{"formula": "Au₇Ga", "sg": "Fm3̄m", "xc": "r²SCAN", "volume [Å³ per atom]": 17.4}
{"formula": "Al3SbTe2", "sg": "C2/m", "xc": "PBEsol", "volume [Å³ per atom]": 23.7}
{"formula": "Al₂Co₃In", "sg": "P4/mmm", "xc": "rSCAN", "volume [Å³ per atom]": 12.4}
{"formula": "Ba4SiGeTe8", "sg": "Pm", "xc": "PET-OMat-S (machine-learned potential)", "volume [Å³ per atom]": 39.3}
{"formula": "Ba3TiSn2O9", "sg": "P-3m1", "xc": "LDA+U", "volume [Å³ per atom]": 13.4}
{"formula": "CN₃Nb₂Zr₂", "sg": "P4mm", "xc": "HSE06", "volume [Å³ per atom]": 11.4}
{"formula": "IrPtRu2Ni4Si4", "sg": "I4mm", "xc": "rev-vdW-DF2", "volume [Å³ per atom]": 12.4}
{"formula": "CPbSn₂", "sg": "I4̄2d", "xc": "LDA", "volume [Å³ per atom]": 23.1}